Computed values

formula; method; energy over the unstrained binaries [meV per cation]
Ge in Al37Ga11N48; HSE (32% exact exchange); 7
Si in strained Al46Ga2N48 (ε = +1.5%); HSE (32% exact exchange); 3